First-principles data

formula & symmetry & theory & result \\
\hline
monoclinic CdAuSeCl & C2/m & r2SCAN+rVV10 & formation enthalpy -0.60 eV atom⁻¹ \\
trigonal LiBeScN$_2$ & P3m1 & DFT-HSE06 & theoretical energy band gap 2.96 eV \\